[HSE06] an N vacancy near the interface of amorphous Al2O3 on amorphous Si3N4, 4.1 Å into the amorphous Si3N4 from interface 2, at a site bonded to 2 Si (remark: one site in one model; shallow levels aren't counted; its rebonding leaves an atom further out short of a bond): q(E_F = E_VBM), a-Si3N4 = 3 e, q at E_F = E_CBM of amorphous Si3N4 = -1 e